Computed values

1. Al2As4MgSi in #82: r²SCAN+rVV10 formation energy -0.47 eV per atom
2. Mg3Si(BO3)2(CO3)2 in R-3: r²SCAN+rVV10 formation energy -2.54 eV per atom
3. LiMnF3 in P-3c1: r²SCAN+U formation energy -2.97 eV per atom
4. ISbTe2Zn4 in #121: DFT-r2SCAN formation energy -0.42 eV per atom
5. Au5Ga8K in #164: DFT-r2SCAN formation energy -0.22 eV per atom
6. B7IO13V3 in #219: r²SCAN+U formation energy -2.47 eV per atom
7. Cd2ZnO3 in Imm2: DFT-r2SCAN formation energy -1.31 eV per atom
8. Ge2LiSe4Y in #8: DFT-r2SCAN formation energy -1.05 eV per atom
9. Sr2PdTiO5 in Cmcm: DFT-r2SCAN formation energy -2.73 eV per atom
10. AgZn3 in #194: DFT-r2SCAN formation energy -0.03 eV per atom
11. Mg3O4V in #139: r²SCAN+U formation energy -2.80 eV per atom
12. Cu3O4 in #83: r²SCAN+U formation energy -0.59 eV per atom